DFT results

Within r2SCAN+rVV10, a free-standing (211) film of 5 cation layers cut from antipolar orthorhombic (Pbca) HfO2 (indexed on a 10.0 × 5.2 × 5.0 Å cell, with 8 H2O taken up on each face per 89 Å² cell) (remark: not checked against measurements) is found to have a mean bond distance from surface OH to its 2 neighbouring cations of 2.17 Å, an average Bader charge of surface OH bonded to 2 cations of -0.69 e, a mean Bader charge on H2O at the surface with no bonds to cations of -0.02 e, a mean H2O–cation bond distance for surface H2O with 1 cation neighbour of 2.30 Å and an average Bader charge on surface H2O species coordinated to 1 metal atom of 0.00 e.